DFT results

Crystal & Case & Method & Remark & Result \\
\hline
vitreous GeS2 & one NH3 molecule, guest stationary in the most stable position of one cell, its centre 2.14 Å from the nearest atom of the empty glass, nearest guest–host pair N–Ge at 1.99 Å & r²SCAN+rVV10 & a learned potential made the glass; bonds of the glass change & total Bader charge of the molecule 0.13 e; largest bond distance within the molecule 1.037 Å; Δr_max of the host atoms 1.09 Å; host strain energy 0.95 eV \\
amorphous MgSiO3 & one triplet O2 molecule, at one cell's lowest site, centred 2.44 Å from the nearest atom of the undisturbed glass, closest contact O to Mg 2.62 Å, at rest & r²SCAN+rVV10 & a learned potential made the glass; bonds of the glass change; the search can miss sites where the gas takes an electron or reacts & total Bader charge of the molecule -0.09 e; retained fraction of the free molecule's spin moment, m/m_free 0.97; bond length of the molecule 1.226 Å; Δr_max of the host atoms 0.43 Å; host strain energy 0.11 eV \\
amorphous ZrSiO4 & one triplet O2 molecule, at one cell's bottleneck, in a ring of 1 Zr, 5 Si and 6 O atoms, centred 1.55 Å from the nearest atom of the undisturbed glass, closest contact O to Zr 2.33 Å, at the transition state & r²SCAN+rVV10 & a learned potential made the glass; the search can miss sites where the gas takes an electron or reacts; a lower path may be missing & total Bader charge of the molecule -0.14 e; retained fraction of the free molecule's spin moment, m/m_free 0.92; bond length of the molecule 1.242 Å; Δr_max of the host atoms 0.87 Å; host strain energy 0.97 eV \\
vitreous GeSe2 & one HCl molecule, transition state at a single cell's bottleneck: centre to nearest atom of the empty glass 1.99 Å, shortest guest–glass separation H···Se 2.02 Å & r²SCAN+rVV10 & a learned potential made the glass; a lower path may be missing & total Bader charge of the molecule -0.11 e; bond length of the molecule 1.335 Å; Δr_max of the host atoms 1.21 Å; host strain energy 0.68 eV \\